DFT results

According to transition-state theory on optB88-vdW//r2SCAN+rVV10, the reaction O-H* + Ru(chd)(CO)3 → O-Ru(CO)3(chd·H)* (Ru(chd)(CO)3 = tricarbonyl(1,3-cyclohexadiene)ruthenium) at a full inhibitor layer of butylphosphonic acid (bound by BuPO3H2 + OH* → PC4H10O3* + H2O; 3.4 per nm²), less one molecule per cell, on amorphous SiO2 with 4.1 OH per nm² (1.45 nm² cell, gas at 10 Pa) (remark: not checked against measurements; one patch of a glass that a learned potential made; the slab has a lower form; with estimated vibrations) has a log10 of the first-order rate constant for reaction of the adsorbed species, in s⁻¹, at 250 °C of -11.4.
At the transition-state theory on ωB97M-V//r2SCAN+rVV10 level, the reaction [C5H7O2]* + Hf(OtBu)4 → OtBu* + [C5H7O2]Hf(OtBu)3 (Hf(OtBu)4 = tetrakis(tert-butoxo)hafnium) at a full inhibitor layer of acetylacetone (enol) (bound by Hacac + NH2* → C5H7O2* + NH3; 3.4 per nm²), less one molecule per cell, on amorphous Si3N4 film surface with NH2 and NH site densities of 4.3 and 4.3 nm⁻², respectively (1.16 nm² cell, gas at 10 Pa) (remark: not checked against measurements; crowded by its periodic images; from a constrained structure, not a true saddle; its edge-sharing tetrahedra may be unusually reactive; one patch of a glass that a learned potential made; the slab has a lower form; with estimated vibrations) shows a log10 of the first-order rate constant for reaction of the adsorbed species, in s⁻¹, at 250 °C of -34.1.